Simulation summary

[HISS] C replacing N near the interface of Si₃N₄ on the polar GaN surfaces, interface 1 (Si₃N₄ on Ga-polar GaN(0001)), 1.4 Å into the GaN (remark: one site in one model; shallow levels aren't counted): most stable defect charge state with the Fermi energy at the valence-band maximum of GaN = 1 e, thermodynamically stable charge state at EF = E_CBM in GaN = -1 e
[TASK] V_N–F complex near the pseudomorphic Al₀.₂₅Ga₀.₇₅N/GaN(0001) interface, 1.6 Å into the Al0.25Ga0.75N from interface 2, the N face, (000-1), of GaN against Al0.25Ga0.75N (remark: one site in one model; shallow levels aren't counted): most stable defect charge state with the Fermi energy at the valence-band maximum of GaN = 2 e, thermodynamically stable charge state at EF = E_CBM in GaN = 0.00 e